Calculated properties

* NaLi3(BF4)4 (P2/m): GGA-PBEsol density 2.43 g/cm³
* Ca1 Rb1 Sb1 (P4/nmm): r2SCAN, averaged at 300 K mean hole mass 3.14 mₑ
* MgZn7 (P-6m2): GGA-PBEsol formation energy 0.00 eV/atom
* CsBrF (I4/mmm): r2SCAN+rVV10 volume 29.8 Å³/atom
* Cl5 Hg4 Sb1 (P1): r2SCAN+rVV10 net magnetic moment 0.00 μB/atom
* Y3MgRu2 (P4/mmm): r2SCAN+rVV10 density 6.12 g/cm³, energy above competing phases -5 meV/atom, cohesive energy 4.99 eV/atom, states at Fermi level 0.59 per eV per atom
* SmNbO4 (P2/c): r²SCAN bulk modulus 162 GPa
* C1 N1 Nb1 O3 (P1): r2SCAN+rVV10 volume 14.7 Å³/atom
* Ir1 Sb2 (P2_1/c): r²SCAN formation energy -0.41 eV/atom
* zirconium diarsenide (Pnma): r2SCAN+rVV10, for the best-conducting or the mean polarisation energy of the lowest plasmon for the best-conducting or the mean polarisation 18.96 eV
* Bi2TeCl (R-3m): optB88-vdW density 6.97 g/cm³, states at Fermi level 0.07 per eV per atom
* MgPd2Zn (P4/mmm): GGA-PBEsol formation energy -0.66 eV/atom
* TaW2C (I4/mmm): r²SCAN spin polarisation of the current, negative for the minority spin 0.0 %
* LaIrC (P213): r²SCAN volume 16.9 Å³/atom
* ordered In0.2Al0.8P (I-4): HSE calculated least direct gap 2.77 eV
* K3Sn2GeSb3 (P3m1): r2SCAN+rVV10 density-of-states mass of the electrons 0.20 mₑ, electron mass in the lightest direction 0.10 mₑ, electron mass in the heaviest direction 1.30 mₑ, electrons' distance to the next band at their edge 0.96 eV, density-of-states mass of the holes 1.08 mₑ, hole mass in the lightest direction 0.16 mₑ